DFT results

Within rev-vdW-DF2, O(ads) on Mo(110) with 2.3 C5H4Et(ads) per nm² already present (slab cell with a surface area of 1.75 nm²) is found to have a shortest bond from adsorbate O to surface Mo of 2.01 Å.